DFT results

NiSnGe2As4 (I-42m)
functional: HSE06+D3
ΔHf: 0.0 eV/atom

Sc₂Y₂SrSi₂S (P4/nmm, No. 129)
functional: r2SCAN meta-GGA
ΔHf: -1.1 eV/atom

WZr₂Si₂ (P4/mbm, No. 127)
functional: r2SCAN meta-GGA
ΔHf: -0.8 eV/atom

V₂TiC₂ (Fddd, No. 70)
functional: r2SCAN meta-GGA
ΔHf: -0.7 eV/atom

SnFe₆Rb₆Si₁₇O₄₈ (P1, No. 1)
functional: r2SCAN+U
ΔHf: -2.7 eV/atom

Au₃AgPd₄Ni₂ (P4mm, No. 99)
functional: r2SCAN+rVV10
ΔHf: -0.1 eV/atom

NaSr4Ir12B12 (F222)
functional: r2SCAN meta-GGA
ΔHf: -0.6 eV/atom

Li2PbTeO6 (R3)
functional: r2SCAN+rVV10
ΔHf: -1.5 eV/atom

Zr₃₂O₉N₂₇ (P3m1, No. 156)
functional: r2SCAN meta-GGA
ΔHf: -2.2 eV/atom

Zn₂MgTe₂Se (P3m1, No. 156)
functional: r2SCAN+rVV10
ΔHf: -0.8 eV/atom

Ga₂MgN₂ (P3m1, No. 156)
functional: r2SCAN meta-GGA
ΔHf: -0.5 eV/atom

VBiO₄ (P3₂12, No. 153)
functional: r2SCAN meta-GGA
ΔHf: -2.0 eV/atom

SnV4O12 (C2)
functional: r2SCAN meta-GGA
ΔHf: -2.3 eV/atom

MoLaSbO₆ (P4̄2₁m, No. 113)
functional: r2SCAN meta-GGA
ΔHf: -2.4 eV/atom

AlGa₃Cu₄Te₈ (P4̄m2, No. 115)
functional: r2SCAN+rVV10
ΔHf: -0.3 eV/atom

NaBH₄ (P4₂/nmc, No. 137)
functional: r2SCAN+rVV10
ΔHf: -0.4 eV/atom
experiment: NaBH4 (I, Fm-3m): formation enthalpy -43.82 kcal/mol